Calculated properties

Compound; Symmetry; Theory; Result
MoCaF6; R-3; r2SCAN+U and HSE06; static dielectric constant ε_0 5
Na4MgSi2Se6; C2; r²SCAN; average LO phonon energy 28 meV